## the gas-phase oxidative addition Ru(C6H6) + CH3OH → RuH(C6H6)(CH3O)
r2SCAN-D4//ωB97X-D3(BJ) (ωB97X-V for some structures) results
remark: the same calculation in ωB97M-V missed its lab check on transition metals' reaction enthalpies
molar reaction enthalpy Δ_rH at T = 298 K: -193.8 kJ/mol

## gas-phase reaction PH2(iPr) → PH3 + propene
ωB97M-V//PBE0-D3(BJ) results
remark: not checked against measurements
ΔH(298 K) of reaction: 91.0 kJ/mol
Gibbs energy change on reaction at 298 K and 1 bar: 46 kJ/mol
Gibbs energy change on reaction at 500 K and 1 bar: 15 kJ/mol
Gibbs energy change on reaction at 700 K and 1 bar: -15 kJ/mol

## gas-phase reaction CH3CH(CH3)NCHCHO → CH3CHCH2 + NHCHCHO
RPBE//PBE0-D3(BJ) results
remark: not checked against measurements
enthalpy change for the reaction at 298 K: 67.5 kJ/mol

## gas-phase reaction Al(CH3)F2 → AlF + CH3F
r2SCAN+rVV10//PBE0-D3(BJ) results
remark: not checked against measurements
enthalpy change for the reaction at 298 K: 357.7 kJ/mol

## gas-phase reaction Al(CH3CH(CH2)CH3)2(N(CH3)2) → AlH(CH3CH(CH2)CH3)(N(CH3)2) + CH3C(CH2)CH3
CCSD(T)//PBE0-D3(BJ) results
remark: the same calculation in ωB97M-V missed its lab check
enthalpy change for the reaction at 298 K: 101.1 kJ/mol

## gas-phase reaction Hf(CH3)2Cp2 + Si(NH2)4 → Hf(CH3)(NH2)Cp2 + Si(CH3)(NH2)3, second reactant: a molecular model of an amino group; surface modeled: silicon nitride
PW6B95-D3(BJ)//ωB97X-D3(BJ) results
remark: not checked against measurements
molar reaction enthalpy Δ_rH at T = 298 K: -35.2 kJ/mol

## gas-phase reaction Ni(dmap)2 → Ni(dmap)(CH3) + CH3N(CH3)CH2CHO, dmap: 1-dimethylamino-2-propoxide
CCSD(T)//PBE0-D3(BJ) results
remark: not checked against measurements; a ground state's spin is unsure
enthalpy change for the reaction at 298 K: 274.3 kJ/mol

## gas-phase reaction Si(CH3)3(OC(CH3)(CHC(CH3)(O))) → Si(CH3)3(OC(CH3)(CHCO)) + CH3
r2SCAN-D4//PBE0-D3(BJ) results
enthalpy change for the reaction at 298 K: 323.6 kJ/mol

## gas-phase reaction Mo(NEtMe)4 → MoH(NEtMe)3 + MeN=CHMe
ωB97M-V//PBE0-D3(BJ) results
remark: not checked against measurements; a ground state's spin is unsure
ΔH(298 K) of reaction: 151.6 kJ/mol
Gibbs energy change on reaction at 298 K and 1 bar: 87 kJ/mol
Gibbs energy change on reaction at 500 K and 1 bar: 41 kJ/mol
Gibbs energy change on reaction at 700 K and 1 bar: -5 kJ/mol

## gas-phase reaction TiCl3(NHiPr) → TiHCl3 + HN=CMe2
PBE0-D3(BJ) results
remark: not checked against measurements
ΔH(298 K) of reaction: 222.0 kJ/mol
reaction entropy ΔS_r (298 K, 1 bar): 176 J/(mol K)

## gas-phase reaction SnCl₂ + CH₃OH → Sn(CH₃O)Cl + HCl
r2SCAN-D4//ωB97X-D3(BJ) results
molar reaction enthalpy Δ_rH at T = 298 K: 47.8 kJ/mol

## gas-phase reaction W(OEt)6 → WH(OEt)5 + MeCHO
r2SCAN-D4//PBE0-D3(BJ) results
remark: not checked against measurements
ΔH(298 K) of reaction: 166.7 kJ/mol

## the gas-phase reaction Al(C2H5)2(hfac) → Al(C2H5)2 + hfac, hfac: hexafluoroacetylacetonate
ωB97M(2)//PBE0-D3(BJ) results
remark: not checked against measurements
enthalpy change for the reaction at 298 K: 588.4 kJ/mol

## gas-phase reaction Ti(OEt)4 + SiH4 → TiH(OEt)3 + SiH3(OEt)
r2SCAN-D4//PBE0-D3(BJ) results
remark: not checked against measurements
ΔH(298 K) of reaction: 73.1 kJ/mol

## gas-phase reaction Al(Me-amd)I2 → Al(CH3)I2 + CH3NCNCH3, Me-amd: N,N'-dimethylacetamidinate
RPBE//PBE0-D3(BJ) results
remark: not checked against measurements
enthalpy change for the reaction at 298 K: 202.1 kJ/mol

## gas-phase reaction MoO2Br2 → MoO2Br + Br
RPBE//PBE0-D3(BJ) results
remark: not checked against measurements
enthalpy change for the reaction at 298 K: 337.4 kJ/mol